compound  space group  system  theory  remark  formation enthalpy [eV]
Al2AsSb  C222  neutral Al vacancy (site 1 of 2), 24-atom cell, from the pure elements  PET-OMat-S (machine-learned potential)  -  3.0
HfSnS₄  P3m1  neutral Sn monovacancy (V_Sn), 24-atom supercell, referenced to the pure elements  DFT-r2SCAN  doubtful: it includes the strain energy of another functional's geometry  4.0
ordered W₀.₂₅Mo₀.₇₅N  P3̄m1  neutral W monovacancy (V_W), 32-atom supercell, referenced to the pure elements  DFT-PBE  -  -0.8
cubic double perovskite Ba₂MgReO₆  -  neutral Ba monovacancy (V_Ba), 30-atom supercell, referenced to the pure elements  DFT-PBE  doubtful  4.5
LiRhAl2  Fm-3m  neutral Al vacancy, 32-atom cell, from the pure elements  DFT-r2SCAN  -  2.2
MoSSe  P3m1  neutral Mo monovacancy (V_Mo) (site 1 of 4), 36-atom supercell, referenced to the pure elements  PBE+D3(BJ)  -  5.8
SnSi₅  P2₁/m  neutral Si monovacancy (V_Si) (site 1 of 5), supercell of 24 atoms, under tin-rich conditions  PET-OMAD-S (machine-learned potential)  -  2.1
beta-Sn₃N₄  P6₃/m  neutral N monovacancy (V_N) (site 2 of 2), supercell of 28 atoms, under nitrogen-rich conditions  MACE-MPA-0 (machine-learned potential)  -  0.4
AlSe  C2/m  neutral Se interstitial, 36-atom cell, Se-rich  rev-vdW-DF2  -  -0.1
Ga5Al2As7  Cm  neutral As interstitial, 42-atom cell, from the pure elements  DFT-PBEsol  -  3.0
AuMnSn  F4̄3m  neutral Au monovacancy (V_Au), 24-atom supercell, referenced to the pure elements  vdW-DF2  doubtful: it includes the strain energy of another functional's geometry  0.1
MgZn₂O₃  P3m1  neutral Zn-on-Mg antisite (Zn_Mg) (site 1 of 2), 36-atom supercell, referenced to the pure elements  PBE+D3(BJ)  doubtful: it includes the strain energy of another functional's geometry  2.6
TiWTaC₃  Pm  neutral Ta monovacancy (V_Ta) (site 1 of 2), 24-atom supercell, referenced to the pure elements  MACE-MPA-0 (machine-learned potential)  -  5.0
ordered Hf₀.₇₅Zr₀.₂₅O₂  Pmm2  neutral Hf monovacancy (V_Hf) (site 1 of 2), 24-atom supercell, referenced to the pure elements  DFT-PBEsol  doubtful: it includes the strain energy of another functional's geometry  16.2
β-Ge₃N₄  P6₃/m  neutral Cu at an interstitial site (Cuᵢ), supercell of 28 atoms, under nitrogen-rich conditions  DFT-PBEsol  -  3.2
PbCdSnTe₃  P3m1  neutral Sn-on-Te antisite (Sn_Te) (next to 3 Pb and 3 Sn), 24-atom supercell, referenced to the pure elements  DFT-PBEsol  doubtful  1.3
ordered Si₂.₅Ge₀.₅N₄  Pm  neutral F at an interstitial site (Fᵢ), 28-atom supercell, referenced to the pure elements  DFT-PBE  doubtful: it includes the strain energy of another functional's geometry  -0.1
ordered Ga₀.₅Al₀.₅N  Cm  neutral N monovacancy (V_N) (site 2 of 6), 24-atom supercell, referenced to the pure elements  SevenNet-l3i5 (machine-learned potential)  -  4.2
Hf₄C₃N  Pm3̄m  neutral Hf monovacancy (V_Hf) (next to 6 C), 32-atom supercell, referenced to the pure elements  revTPSS  doubtful: it includes the strain energy of another functional's geometry  8.7
ScAl₂N₃  P3m1  neutral N monovacancy (V_N) (next to 1 Al and 3 Sc), 24-atom supercell, referenced to the pure elements  PET-OMat-S (machine-learned potential)  -  3.7
Mn₃Fe₃Ge₂  Amm2  neutral Fe-on-Ge antisite (Fe_Ge) (site 2 of 2), 32-atom supercell, referenced to the pure elements  DFT-PBE  doubtful  0.8
TiMoSe₂Te₂  P3m1  neutral Se-on-Mo antisite (Se_Mo), 24-atom supercell, referenced to the pure elements  DFT (LDA)  doubtful: it includes the strain energy of another functional's geometry  3.6
GeSi2N4  P21/m  neutral Ge-on-Si antisite (site 1 of 2), 28-atom cell, from the pure elements  DFT-PBEsol  doubtful: it includes the strain energy of another functional's geometry  2.5
ordered HgS₀.₅Se₀.₅  P4̄m2  neutral Hg monovacancy (V_Hg), 32-atom supercell, referenced to the pure elements  SCAN  doubtful: it includes the strain energy of another functional's geometry  1.8